## Cu7Al in Fm-3m
DFT (r2SCAN) results
DOS(EF): 0.25 per eV per atom

## BaAu4 in C2/m
DFT (r2SCAN) results
DOS(EF): 0.25 per eV per atom

## Li6AuSn in R-3m
DFT (r2SCAN) results
DOS(EF): 0.25 per eV per atom

## CaPd2Al3 in Cmcm
DFT (r2SCAN) results
DOS(EF): 0.39 per eV per atom

## Ru6SiP3 in P21/m
DFT (r2SCAN) results
DOS(EF): 0.63 per eV per atom

## Ti2MoZn in P4/mmm
DFT (r2SCAN) results
DOS(EF): 0.92 per eV per atom

## Ca2Pt8P in Amm2
DFT (r2SCAN) results
DOS(EF): 0.39 per eV per atom

## Fe4Rh2Ir3 in C2/m
DFT (r2SCAN) results
DOS(EF): 0.61 per eV per atom

## Pt3SnSb5 in P2/m
DFT (r2SCAN) results
DOS(EF): 0.22 per eV per atom

## Y6SnSi2Te3 in C2/m
r²SCAN+rVV10 results
DOS(EF): 0.14 per eV per atom

## Ag2Au2Zn5 in C2/m
DFT (r2SCAN) results
DOS(EF): 0.24 per eV per atom

## Tb5Tl3 in I4/mcm
DFT (r2SCAN) results
DOS(EF): 0.61 per eV per atom

## NbFe5Al4 in P4/mmm
DFT (r2SCAN) results
DOS(EF): 0.37 per eV per atom

## AgCoIrO6 in P-31c
r²SCAN+U results
DOS(EF): 0.46 per eV per atom

## Nb6Mo5Ru in Immm
DFT (r2SCAN) results
DOS(EF): 0.55 per eV per atom

## La4CoZn in F-43m
DFT (r2SCAN) results
DOS(EF): 0.84 per eV per atom

## V12FeAl3 in Pmmm
DFT (r2SCAN) results
DOS(EF): 1.06 per eV per atom

## Nb5Si2Sb in I4/mcm
DFT (r2SCAN) results
DOS(EF): 0.49 per eV per atom

## Mo2Co21B6 in Fm-3m
DFT (r2SCAN) results
DOS(EF): 0.76 per eV per atom

## Zr2TiPd9 in P4/mmm
DFT (r2SCAN) results
DOS(EF): 0.19 per eV per atom

## NdPd3S4 in Pm-3n
DFT (r2SCAN) results
DOS(EF): 0.43 per eV per atom

## Er5Ni2Te2 in Cmcm
DFT (r2SCAN) results
DOS(EF): 0.78 per eV per atom

## Y10NiSb5 in Pmc21
r²SCAN+rVV10 results
DOS(EF): 0.57 per eV per atom

## Zr4MnNiP2 in Pm
DFT (r2SCAN) results
DOS(EF): 0.48 per eV per atom